Computed values

| compound | system | method | remark | result |
|---|---|---|---|---|
| amorphous HfO2 surface with an OH density of 6.7 nm⁻² | reaction O-H* + HfCpCl3 → O-HfCl3* + CpH (HfCpCl3 = trichloro(cyclopentadienyl)hafnium) at a full inhibitor layer of (dimethylamino)trimethylsilane (bound by SiMe3(NMe2) + H* → SiC3H9* + C2H7N; 2.5 per nm²), supercell area 1.19 nm², p_gas = 10 Pa | transition-state theory on ωB97M-V//r2SCAN+rVV10 | not checked against measurements; one patch of a glass that a learned potential made; with estimated vibrations | log10 of the net rate per site in s⁻¹, ignoring competing reactions (150 °C) -11.2; log10 of the net rate per site in s⁻¹, ignoring competing reactions (250 °C) -9.5; log10 of the net rate per site in s⁻¹, ignoring competing reactions (350 °C) -8.2 |
| pristine TiN(100) | reaction [C6H5N]H* + Ru(EtCp)(dmpd) → [C6H5N]Ru(EtCp)* + Hdmpd (Ru(EtCp)(dmpd) = (2,4-dimethylpentadienyl)(ethylcyclopentadienyl)ruthenium) at a full inhibitor layer of aniline (bound by aniline → C6H6N* + ½ H2; 4.5 per nm²), supercell area 1.78 nm², p_gas = 10 Pa | transition-state theory on rev-vdW-DF2//r2SCAN+rVV10 | not checked against measurements; from a constrained structure, not a true saddle; its electronic state is in doubt; with estimated vibrations | log10 of the rate constant of the reaction from the adsorbed state in s⁻¹ (250 °C) -56.0 |
| subsurface interstitial P under the Al/Ir-terminated IrAl(110) surface | 2.0 P atoms/nm², most stable site 2.15 to 4.3 Å deep | rev-vdW-DF2 | a whole plane shifted sideways, so it may depend on the slab's size; metastable, as a structure with a displaced host atom lies lower | largest displacement of a host atom 0.77 Å; strain energy of the host lattice 4.72 eV |
| an extra Ir atom in amorphous Pd80Si20 | relaxed from the largest voids, mean over sites | r2SCAN meta-GGA | a learned potential made the glass | Bader charge of Ir (at rest) -0.88 e; Bader volume of Ir (at rest) 18.5 Å³; magnetic moment of Ir (at rest) 0.0 μB; distance from Ir to its nearest atom (at rest) 2.33 Å |